Computed values

- Ta10MoW intermetallic (C2/m): optB88-vdW (remark: doubtful: it includes the strain energy of another functional's geometry) Ta5Mo–Ta5W mixing energy (P2/m endmembers as reference) 0.275 meV per atom